According to r2SCAN+rVV10, AgI₄Br₅ [No. 5] has a theoretical density of 4.98 g/cm3 and an energy relative to competing phases of 6 meV atom⁻¹.
At the PBE level, NbCoO₄ [No. 12] shows a theoretical density of 4.97 g/cm3, an energy relative to competing phases of 45 meV atom⁻¹ and an energy of cohesion of 6.03 eV atom⁻¹.
At the r2SCAN+U level, HfNiO₂F₂ [No. 109] shows a theoretical density of 6.97 g/cm3.
According to PBEsol, ScZnLi₃S₄ [No. 6] has a theoretical density of 2.71 g/cm3.
At the r²SCAN level, ordered Rb₀.₂Na₀.₂Li₀.₆Br [No. 4] shows a theoretical density of 2.88 g/cm3, an energy relative to competing phases of 39 meV atom⁻¹ and an energy of cohesion of 3.09 eV atom⁻¹.
According to r²SCAN, PbGeF₆ [No. 225] has a theoretical density of 4.26 g/cm3 and an energy of cohesion of 4.14 eV atom⁻¹.
According to r2SCAN+U, FeS2O6F2 [C2] has a theoretical density of 2.95 g/cm3 and an energy relative to competing phases of 33 meV atom⁻¹.
According to r²SCAN, H-LaBO₃ has a theoretical density of 5.11 g/cm3, an energy relative to competing phases of 16 meV atom⁻¹ and an energy of cohesion of 7.06 eV atom⁻¹. Experimentally, it has a density of 5.12 g/cm³ (high-temperature monoclinic, X-ray density).
According to r²SCAN, tetragonal Na₃PS₄ [No. 114] has a theoretical density of 2.22 g/cm3, an energy relative to competing phases of -46 meV atom⁻¹ and an energy of cohesion of 3.36 eV atom⁻¹. Experiment gives Na3PS4 (cubic, I-43m) a density of 2.2 g/cm³ (approximate value).
According to r²SCAN, ordered CoSe₀.₇₅S₁.₂₅ [No. 146] has a theoretical density of 5.78 g/cm3, an energy relative to competing phases of 25 meV atom⁻¹, an energy of cohesion of 3.83 eV atom⁻¹ and a D(E_F) of 0.28 per eV per atom.
At the r²SCAN level, ZnLiKO₂ [No. 12] shows a theoretical density of 3.75 g/cm3, an energy relative to competing phases of -31 meV atom⁻¹ and an energy of cohesion of 3.63 eV atom⁻¹.
According to r2SCAN+U, Tc₂MnBaO₆ [No. 105] has a theoretical density of 6.66 g/cm3.
At the r2SCAN+U level, FeF₄ [No. 63] shows a theoretical density of 2.96 g/cm3 and an energy relative to competing phases of 80 meV atom⁻¹.
According to r2SCAN+rVV10, Cs₂PoF₆ [No. 225] has a theoretical density of 5.00 g/cm3 and an energy of cohesion of 3.75 eV atom⁻¹.
At the r2SCAN+rVV10 level, ScKCs₂Br₆ [No. 87] shows a theoretical density of 3.76 g/cm3 and an energy of cohesion of 3.61 eV atom⁻¹.
According to r2SCAN+U, NiMn2F6 [P-31m] has a theoretical density of 4.32 g/cm3 and an energy relative to competing phases of 50 meV atom⁻¹.
According to r²SCAN, V₃TiC₄ [No. 139] has a theoretical density of 5.62 g/cm3, an energy relative to competing phases of 62 meV atom⁻¹, an energy of cohesion of 6.78 eV atom⁻¹ and a D(E_F) of 0.50 per eV per atom.
According to r2SCAN+U, MnLuO₃ [No. 62] has a theoretical density of 8.38 g/cm3.
According to PBE, NaClO₄ [No. 216] has a theoretical density of 1.97 g/cm3, an energy relative to competing phases of 172 meV atom⁻¹ and an energy of cohesion of 2.95 eV atom⁻¹. In experiments on NaClO4 (Cmcm), the cohesive energy is 2.818 eV per atom. In experiments on NaClO4 (orthorhombic, Cmcm), the density is 2.5 g/cm³ (single crystal).
According to r2SCAN+U, NaTiMoO4 [P2/m] has a theoretical density of 4.24 g/cm3 and an energy relative to competing phases of 35 meV atom⁻¹.
At the r²SCAN level, NiMn₃Ta₂ [No. 123] shows a theoretical density of 11.00 g/cm3, an energy relative to competing phases of 83 meV atom⁻¹, an energy of cohesion of 5.14 eV atom⁻¹ and a D(E_F) of 0.33 per eV per atom.
At the PBE level, La2SnS [R-3m] shows a theoretical density of 5.84 g/cm3, an energy relative to competing phases of 105 meV atom⁻¹, an energy of cohesion of 5.06 eV atom⁻¹ and a D(E_F) of 0.60 per eV per atom.
At the PBE level, IrOsTaZr [No. 47] shows a theoretical density of 15.55 g/cm3, an energy relative to competing phases of 47 meV atom⁻¹, an energy of cohesion of 8.09 eV atom⁻¹ and a D(E_F) of 0.47 per eV per atom.
According to r²SCAN, ZrPdSi [Pnma] has a theoretical density of 7.61 g/cm3, an energy relative to competing phases of -110 meV atom⁻¹, an energy of cohesion of 5.86 eV atom⁻¹ and a D(E_F) of 0.07 per eV per atom.